Calculated properties

Q: What does r2SCAN give for the (110) surface of Ta2Pd3 (I4/mmm) (4.0 Å film)?
A: The density of states within about 0.2 eV of the Fermi level is 0.933 states/eV per atom.

Q: What does HSE03 give for cubic Sr<sub>2</sub>TiRuO<sub>6</sub> (Fm-3m)?
A: The calculated band gap is 0.00 eV.

Q: What does MS0 give for the (010) surface of TiNiCu2 (P21/m) (7.5 Å film)?
A: The work function is 4.07 eV.

Task: estimate the r2SCAN result for titanium incorporated on the cobalt sublattice in B20 cobalt monosilicide (site fraction 1/16) (remark: doubtful: the moment doesn't fit the electron count, so bands are partly filled on this k-mesh).
Answer: net spin moment of the cell 3.445 μB and largest spin moment on one atom 0.723 μB

Task: estimate the r2SCAN result for trigonal CsGaBiH (P3m1).
Answer: elastic constant C44 13.45 GPa, Poisson's ratio (Hill average) 0.256, longitudinal speed of sound in a polycrystal 2.704 km/s, transverse speed of sound in a polycrystal 1.550 km/s and elastic Debye temperature 164.8 K

Task: estimate the PBEsol result for monoclinic Co<sub>3</sub>Pt<sub>4</sub>Ni<sub>2</sub> (C2/m).
Answer: longitudinal speed of sound in a polycrystal 5.067 km/s, transverse speed of sound in a polycrystal 2.677 km/s and elastic Debye temperature 382.3 K

Q: What does HSE06 give for a (100)-oriented tetragonal ordered Mg<sub>0.4</sub>Cd<sub>0.2</sub>Zn<sub>0.4</sub>Se surface (I-4m2) (film 6.2 angstroms in thickness)?
A: The electron affinity is 3.45 eV.

Task: estimate the N12 result for a (110)-oriented tetragonal ordered Ta<sub>2</sub>W<sub>0.5</sub>Mo<sub>0.5</sub> surface (P4/mmm) (film 9.1 angstroms in thickness).
Answer: density of states within about 0.2 eV of the Fermi level 0.904 states/eV per atom

Q: What does r2SCAN give for a (110)-oriented tetragonal Mg<sub>5</sub>Pd surface (P4/mmm) (film 9.1 angstroms in thickness) (remark: doubtful)?
A: The density of states within about 0.2 eV of the Fermi level is 0.346 states/eV per atom.

Task: estimate the r²SCAN+D3(BJ) result for a two-dimensional (2D) nanosheet of rhombohedral ErHCl (R-3m) (1L).
Answer: energy of formation -1.79 eV per atom

Task: estimate the PBEsol+D3(BJ) result for mercury incorporated on the gallium sublattice (site 2 of 2) in rhombohedral ordered In<sub>0.6</sub>Ga<sub>0.4</sub>As<sub>0.8</sub>Sb<sub>0.2</sub> (R3m) (site fraction 1/8) (remark: doubtful: it includes the strain energy of another functional's geometry).
Answer: substitution energy 0.95 eV

Task: estimate the r2SCAN result for iron incorporated on the palladium sublattice (site 3 of 4) in tetragonal Pd<sub>9</sub>NiIn<sub>2</sub> (P4/mmm) (site fraction 1/18) (remark: doubtful).
Answer: spin polarisation near the Fermi level -36.11 % and net spin moment of the cell 7.508 μB

Task: estimate the SevenNet-0 (machine-learned potential) result for the (110) surface of Ti2NiAu (P4mm) (6.7 Å film).
Answer: surface energy 1.35 J/m²

Q: What does HSE06 give for Nb2NiSi2 (Immm)?
A: The density of states within about 0.4 eV of the Fermi level is 0.230 states/eV per atom, the shear modulus (Hill average) is 139.0 GPa, the Young's modulus (Hill average) is 344.4 GPa and the Poisson's ratio (Hill average) is 0.239.

Q: What does PET-OMat-S (machine-learned potential) give for Cu5Pt3Ni6 (Cm)?
A: The volume is 12.3 Å³ per atom.

Q: What does r²SCAN+D3(BJ) give for the (100) surface of AcZnPO (P4/nmm) (14.3 Å film)?
A: The calculated band gap is 1.27 eV.

Task: estimate the HSE06 result for a neutral vacancy on the copper sublattice in cubic Sc<sub>2</sub>IrCu (Fm-3m) (periodic cell with 32 atoms).
Answer: density of states within about 0.4 eV of the Fermi level 0.479 states/eV per atom

Q: What does PBEsol give for a neutral vacancy on the gallium sublattice (site 1 of 4) in trigonal Ga<sub>4</sub>Al<sub>2</sub>NP<sub>5</sub> (P3m1) (periodic cell with 36 atoms)?
A: The mean outward shift of the defect site's first shell of neighbours is -0.311 Å and the largest shift of a host atom is 0.313 Å.

Task: estimate the r2SCAN result for a (010)-oriented orthorhombic Sr<sub>3</sub>Ga<sub>4</sub> surface (Immm) (film 7.1 angstroms in thickness).
Answer: surface energy 0.85 J/m²

Task: estimate the PBEsol result for a (010)-oriented monoclinic LiPrO<sub>2</sub> surface (P2<sub>1</sub>/c) (film 6.0 angstroms in thickness).
Answer: largest spin moment on one atom 1.757 μB

Task: estimate the HSE06 result for a (110)-oriented cubic LaOH surface (F-43m) (film 11.9 angstroms in thickness).
Answer: ionization potential 5.04 eV

Q: What does OFR2 give for Cu8GaSi2 (Immm)?
A: The density of states within about 0.4 eV of the Fermi level is 0.269 states/eV per atom.

Q: What does r²SCAN+SOC give for a neutral vacancy on the tin sublattice in tetragonal La<sub>9</sub>ScSn<sub>2</sub> (P4/mmm) (pure-element reservoirs, 24-atom supercell) (remark: doubtful: it includes the strain energy of another functional's geometry)?
A: The defect formation energy is 3.80 eV.

Q: What does vdW-DF give for a (110)-oriented tetragonal Ru<sub>2</sub>Ir<sub>3</sub>Zn surface (P4/mmm) (film 11.5 angstroms in thickness)?
A: The density of states within about 0.2 eV of the Fermi level is 1.011 states/eV per atom.

Q: What does PBEsol give for CoPt2 (P-62m)?
A: The lattice constant a is 7.286 Å, the lattice constant c is 2.692 Å, the density is 18.08 g/cm³, the mean distance to the nearest neighbour is 2.595 Å and the shortest distance between two atoms is 2.547 Å.

Task: estimate the HSE06 result for monoclinic ordered Cd<sub>0.25</sub>Zn<sub>0.75</sub>S<sub>0.75</sub>Te<sub>0.25</sub> (Cm) (remark: doubtful).
Answer: hole mass (harmonic mean over directions) 0.452 m_e

Q: What does M06-SX give for tin incorporated on the zinc sublattice in rhombohedral Sc<sub>4</sub>AgZn<sub>2</sub>In (R-3m) (site fraction 1/8)?
A: The density of states within about 0.4 eV of the Fermi level is 0.436 states/eV per atom.

Q: What does r2SCAN give for lutetium incorporated on the scandium sublattice in trigonal Sc<sub>2</sub>TiB<sub>6</sub> (P-31m) (site fraction 1/12)?
A: The substitution energy is 0.64 eV.

Task: estimate the r2SCAN result for a neutral Ni vacancy in WRhPtNi (I-4m2) (32-atom cell).
Answer: density of states within about 0.4 eV of the Fermi level 0.659 states/eV per atom

Task: estimate the HSE06 result for aluminum incorporated on the nickel sublattice in tetragonal NiTeO (P4/nmm) (site fraction 1/8) (remark: doubtful).
Answer: net spin moment of the cell 10.53 μB

Q: What does r2SCAN give for a (111)-oriented fluorite-type neptunium dihydride surface (film 11.8 angstroms in thickness) (remark: not the ground state)?
A: The density of states within about 0.2 eV of the Fermi level is 0.837 states/eV per atom, the spin polarisation near the Fermi level is 62.99 % and the largest spin moment on one atom is 3.230 μB.

Q: What does PBEsol give for TaW2MoP4 (P-6m2)?
A: The energy of formation is -0.69 eV per atom.